DFT results

According to r²SCAN, PtNaO6I (P312, trigonal) has an effective mass of electrons of 1.74 m0.

According to r²SCAN, Al4As3Sb (I-42m, tetragonal) has a ΔEf of -0.5 eV per atom.

According to PET-OMat-S (machine-learned potential), Ni7Pt2Mn2 (C2/m, monoclinic) (remark: without LO-TO splitting) has a highest-frequency Γ mode without LO–TO splitting of 301 cm^-1.

At the PET-OMat-S+D3(BJ) (machine-learned potential) level, ZnPbTe2 (R3m, rhombohedral) (remark: without LO-TO splitting) shows a highest-frequency Γ mode without LO–TO splitting of 201 cm^-1.

At the SevenNet-0 (machine-learned potential) level, Ni5AgCo (R3m, rhombohedral) shows a minimum optical phonon frequency ω_min at the Γ point (imaginary modes negative) of 40.33 cm^-1.

At the GGA-PBEsol level, Mn4Ti6ZrHf (I4/mmm, tetragonal) (at 20 GPa) shows a volume of 13 A^3/atom.

At the GGA-PBEsol level, wadsleyite (dimagnesium silicate) (Imma, orthorhombic) (+2.4% biaxial strain parallel to (001)) (remark: doubtful) shows a hole effective mass mh* harmonically averaged over directions of 2.208 m0.

At the GGA-PBEsol level, Al4GaAsSb4 (Imm2, orthorhombic) (at 2 GPa) shows an effective mass of electrons of 0.11 m0.

According to LDA, MnCuCs2I5Cl (Fmm2, orthorhombic) (parallel spin alignment) has a magnetization M of 0.4 μ_B/atom.

At the SCAN level, lanthanum orthoniobate (I4_1/amd, tetragonal) shows an effective mass of electrons of 1.08 m0.

According to r²SCAN, Al5In2P5Sb2 (R3m, rhombohedral) has a volume of 24 A^3/atom.

At the HSE level, BaMg2Si2O7 (C2/c) shows a computed bandgap energy of 6.4 eV.

At the WC level, Fe7Ni (Cmmm) shows a magnetization M of 1.9 μ_B/atom.

According to GGA-PBEsol, Ru2Ir3Cr (Amm2, orthorhombic) ([010] axis strained uniaxially by -0.5%) has a N(E) within ~0.2 eV of EF of 0.752 states/eV per atom, an E_strain of 0.664 meV per atom and a longitudinal stress in uniaxial tension (+) or compression (−) of -3.014 GPa.

According to mBEEF, Ge2H4O2SSe (Pc) has a computed direct gap Eg,dir of 3.188 eV.

According to mBEEF, PbSnPd4YMg (C2/m, monoclinic) (at 5 GPa) has a N(E) within ~0.4 eV of EF of 0.391 states/eV per atom.

According to r²SCAN, Nb2CoIrSi2 (P-4m2) (remark: doubtful) has an effective mass of electrons of 0.23 m0.

According to HSE12, AcLi2NaP2 (P-3m1, trigonal) (+1.6% [0001] uniaxial strain, lateral dimensions fixed) has a computed direct gap Eg,dir of 2.072 eV and an optical transition energy (median) of 5.003 eV.

According to r²SCAN, PdHfZr2Si4 (Pm, monoclinic) has a volume of 17 A^3/atom.

At the GGA-PBEsol level, YLaSi2O7 (C2, monoclinic) (C2 ordering, 100% unlike pairs) shows a volume of 14 A^3/atom.

According to GGA-PBEsol, anatase (titanium(IV) oxide) (-2% biaxial strain parallel to (001)) has a strain perpendicular to the (001) plane of 3.330 %.

According to GGA-PBEsol, BiCu2YO2Se2 (Cm, monoclinic) has a volume of 16 A^3/atom.

According to GGA-PBEsol, C7Si5 (Pm, monoclinic) has a ΔEf of 0.4 eV per atom.

According to r2SCAN+SOC, LuGa3 (Pm-3m) has a N(E) within ~0.4 eV of EF of 0.352 states/eV per atom.